DFT results

CdZn3S2Se2 (Amm2, #38) (fixed MgZn3S2Se2 cell) was studied in evGW0@PBEsol, where its theoretical minimum vertical band gap equals 2.365 eV. YGa2AlAs4 (I-42m) was studied in PET-OMAD-S (machine-learned potential), where its E_form equals -0.42 eV per atom.